Computed values

non-crystalline In–Ga–Zn oxide with [In]:[Ga]:[Zn] = 10:1:1, O atom (neighbours Ga at 1.81 Å (which has 3 O), In at 2.11 Å (6 O), In at 2.15 Å (6 O); 3.21 Å from the defect) at an O vacancy (charge +1; the missing O was bonded to 2 In and 1 Ga; nearest metals Ga at 2.0 Å, In at 2.3 Å, In at 2.7 Å, Zn at 3.6 Å and Ga at 3.8 Å) by HSE06 on r²SCAN geometries (remark: not checked against measurements; a learned potential made the glass; this form is never the stable one in HSE06) -> Fermi contact coupling A_iso of ¹⁷O -56.5 MHz, principal ¹⁷O HFCC (smallest in magnitude) -44.2 MHz, intermediate-magnitude principal component of the oxygen-17 hyperfine interaction -44.4 MHz, ¹⁷O hyperfine principal value (largest in magnitude) -81.0 MHz
non-crystalline In–Ga–Zn oxide with [In]:[Ga]:[Zn] = 1:3:2, O atom (neighbours Ga at 1.83 Å (which has 4 O), Zn at 1.97 Å (3 O), In at 2.12 Å (5 O); H at 2.08 Å; 2.08 Å from the defect) at an O vacancy holding two H (charge +1; as two H on metals; the missing O was bonded to 1 In, 1 Ga and 2 Zn; nearest metals Ga at 1.7 Å, Zn at 1.9 Å, Zn at 2.3 Å, In at 2.8 Å and Zn at 3.5 Å) by HSE06 on r²SCAN geometries (remark: a learned potential made the glass; this form is never the stable one in HSE06) -> Fermi contact coupling A_iso of ¹⁷O -101 MHz, principal ¹⁷O HFCC (smallest in magnitude) -68.0 MHz, intermediate-magnitude principal component of the oxygen-17 hyperfine interaction -69.0 MHz, ¹⁷O hyperfine principal value (largest in magnitude) -167 MHz
amorphous InGaZnO4, O atom (neighbours Zn at 1.85 Å (which has 4 O), Zn at 1.98 Å (4 O), Zn at 2.00 Å (4 O), In at 2.26 Å (6 O); 2.45 Å from the defect) at interstitial H (charge 0; as H on metal; nearest metals Zn at 1.8 Å, Zn at 2.4 Å, Ga at 2.4 Å, In at 2.5 Å and In at 2.9 Å) by r2SCAN (remark: a learned potential made the glass; this form is never the stable one in HSE06) -> Fermi contact coupling A_iso of ¹⁷O -26.0 MHz, principal ¹⁷O HFCC (smallest in magnitude) -10.1 MHz, intermediate-magnitude principal component of the oxygen-17 hyperfine interaction -10.1 MHz, ¹⁷O hyperfine principal value (largest in magnitude) -57.6 MHz
amorphous ternary oxide containing indium and zinc in a mole ratio of 1 to 2, O atom (neighbours Zn at 1.98 Å (which has 4 O), Zn at 2.01 Å (4 O), In at 2.15 Å (5 O), In at 2.33 Å (4 O); 3.18 Å from the defect) at an O vacancy (charge +1; the missing O was bonded to 1 In and 3 Zn; nearest metals Zn at 1.9 Å, Zn at 2.5 Å, In at 2.5 Å, Zn at 2.7 Å and Zn at 3.0 Å) by LAK on r²SCAN geometries (remark: not checked against measurements; a learned potential made the glass; this form is never the stable one in HSE06) -> Fermi contact coupling A_iso of ¹⁷O -86.0 MHz, principal ¹⁷O HFCC (smallest in magnitude) -69.0 MHz, intermediate-magnitude principal component of the oxygen-17 hyperfine interaction -69.0 MHz, ¹⁷O hyperfine principal value (largest in magnitude) -120 MHz
amorphous ternary oxide containing gallium and zinc in a mole ratio of 2 to 1, O atom (neighbours Ga at 1.88 Å (which has 4 O), Ga at 1.89 Å (3 O), Ga at 1.92 Å (4 O); 3.13 Å from the defect) at an O vacancy (charge +1; the missing O was bonded to 3 Ga; nearest metals Ga at 1.8 Å, Ga at 1.8 Å, Ga at 2.6 Å, Ga at 3.5 Å and Ga at 3.5 Å) by LAK on r²SCAN geometries (remark: not checked against measurements; a learned potential made the glass; this form is never the stable one in HSE06) -> Fermi contact coupling A_iso of ¹⁷O -59.2 MHz, principal ¹⁷O HFCC (smallest in magnitude) -47.4 MHz, intermediate-magnitude principal component of the oxygen-17 hyperfine interaction -47.9 MHz, ¹⁷O hyperfine principal value (largest in magnitude) -82.2 MHz
amorphous ternary oxide containing gallium and zinc in a mole ratio of 5 to 1, O atom (neighbours Ga at 1.84 Å (which has 4 O), Ga at 1.86 Å (3 O), Ga at 1.94 Å (5 O); 3.21 Å from the defect) at an O vacancy holding one H (charge 0; as H on metal; the missing O was bonded to 3 Ga; nearest metals Ga at 1.6 Å, Ga at 1.8 Å, Ga at 2.0 Å, Ga at 3.5 Å and Ga at 3.5 Å) by HSE06 on r²SCAN geometries (remark: not checked against measurements; a learned potential made the glass; the structure isn't a minimum in HSE06; this form is never the stable one in HSE06) -> Fermi contact coupling A_iso of ¹⁷O -37.5 MHz, principal ¹⁷O HFCC (smallest in magnitude) -24.7 MHz, intermediate-magnitude principal component of the oxygen-17 hyperfine interaction -24.9 MHz, ¹⁷O hyperfine principal value (largest in magnitude) -62.9 MHz
non-crystalline In–Ga–Zn oxide with [In]:[Ga]:[Zn] = 3:1:1, O atom (neighbours Ga at 1.89 Å (which has 5 O), Ga at 1.93 Å (5 O), In at 2.33 Å (4 O), In at 2.35 Å (6 O); 3.44 Å from the defect) at an O vacancy (charge +1; the missing O was bonded to 4 In; nearest metals In at 2.2 Å, In at 2.2 Å, In at 2.3 Å, In at 2.3 Å and Ga at 3.8 Å) by LAK on r²SCAN geometries (remark: not checked against measurements; a learned potential made the glass; it may ionize in a larger cell; this form is never the stable one in HSE06) -> Fermi contact coupling A_iso of ¹⁷O -38.2 MHz, principal ¹⁷O HFCC (smallest in magnitude) -31.4 MHz, intermediate-magnitude principal component of the oxygen-17 hyperfine interaction -31.7 MHz, ¹⁷O hyperfine principal value (largest in magnitude) -51.6 MHz
amorphous ternary oxide containing gallium and zinc in a mole ratio of 1 to 5, O atom (neighbours Zn at 1.94 Å (which has 3 O), Zn at 1.97 Å (4 O), Zn at 2.05 Å (4 O), Zn at 2.14 Å (4 O); 2.52 Å from the defect) at interstitial H (charge 0; as H on metal; nearest metals Zn at 1.7 Å, Zn at 1.7 Å, Zn at 2.4 Å, Ga at 3.0 Å and Ga at 3.3 Å) by r2SCAN (remark: a learned potential made the glass; this form is never the stable one in HSE06) -> Fermi contact coupling A_iso of ¹⁷O -34.5 MHz, principal ¹⁷O HFCC (smallest in magnitude) -8.1 MHz, intermediate-magnitude principal component of the oxygen-17 hyperfine interaction -8.5 MHz, ¹⁷O hyperfine principal value (largest in magnitude) -86.8 MHz
amorphous In2O3, O atom (neighbours In at 2.20 Å (which has 5 O), In at 2.21 Å (4 O), In at 2.24 Å (5 O), In at 2.27 Å (5 O); 2.66 Å from the defect) at an O vacancy (charge +1; the missing O was bonded to 4 In; nearest metals In at 2.0 Å, In at 2.3 Å, In at 2.4 Å, In at 2.8 Å and In at 4.0 Å) by LAK on r²SCAN geometries (remark: not checked against measurements; a learned potential made the glass; it may ionize in a larger cell; this form is never the stable one in HSE06) -> Fermi contact coupling A_iso of ¹⁷O -74.4 MHz, principal ¹⁷O HFCC (smallest in magnitude) -64.9 MHz, intermediate-magnitude principal component of the oxygen-17 hyperfine interaction -65.3 MHz, ¹⁷O hyperfine principal value (largest in magnitude) -93.0 MHz
amorphous ternary oxide containing indium and gallium in a mole ratio of 1 to 2, O atom (neighbours Ga at 1.86 Å (which has 5 O), Ga at 1.89 Å (3 O), Ga at 1.99 Å (5 O); 3.02 Å from the defect) at an O vacancy (charge +1; the missing O was bonded to 3 Ga; nearest metals Ga at 1.9 Å, Ga at 2.0 Å, Ga at 2.5 Å, In at 3.2 Å and Ga at 3.3 Å) by r2SCAN (remark: not checked against measurements; a learned potential made the glass; it may ionize in a larger cell; this form is never the stable one in HSE06) -> Fermi contact coupling A_iso of ¹⁷O -64.6 MHz, principal ¹⁷O HFCC (smallest in magnitude) -53.9 MHz, intermediate-magnitude principal component of the oxygen-17 hyperfine interaction -54.3 MHz, ¹⁷O hyperfine principal value (largest in magnitude) -85.5 MHz
non-crystalline In–Ga–Zn oxide with [In]:[Ga]:[Zn] = 1:1:2, O atom (neighbours Zn at 1.97 Å (which has 4 O), Zn at 2.06 Å (4 O), In at 2.16 Å (6 O), In at 2.26 Å (6 O); 3.02 Å from the defect) at an O vacancy (charge +1; the missing O was bonded to 2 In and 2 Zn; nearest metals Zn at 1.7 Å, In at 2.3 Å, In at 2.8 Å, Zn at 3.1 Å and Ga at 3.1 Å) by HSE06 on r²SCAN geometries (remark: not checked against measurements; a learned potential made the glass; it may ionize in a larger cell; this form is never the stable one in HSE06) -> Fermi contact coupling A_iso of ¹⁷O -78.4 MHz, principal ¹⁷O HFCC (smallest in magnitude) -69.1 MHz, intermediate-magnitude principal component of the oxygen-17 hyperfine interaction -69.4 MHz, ¹⁷O hyperfine principal value (largest in magnitude) -96.6 MHz
non-crystalline In–Ga–Zn oxide with [In]:[Ga]:[Zn] = 4:1:1, O atom (neighbours Ga at 1.85 Å (which has 4 O), Zn at 1.97 Å (4 O), Zn at 2.05 Å (4 O), Zn at 2.24 Å (4 O); H at 1.86 Å; 1.87 Å from the defect) at interstitial H (charge 0; as H on metal; nearest metals Zn at 1.8 Å, Zn at 2.3 Å, Zn at 2.3 Å, Ga at 2.3 Å and Ga at 2.5 Å) by r2SCAN (remark: a learned potential made the glass; the structure isn't a minimum in HSE06; this form is never the stable one in HSE06) -> Fermi contact coupling A_iso of ¹⁷O -74.0 MHz, principal ¹⁷O HFCC (smallest in magnitude) -42.0 MHz, intermediate-magnitude principal component of the oxygen-17 hyperfine interaction -42.0 MHz, ¹⁷O hyperfine principal value (largest in magnitude) -139 MHz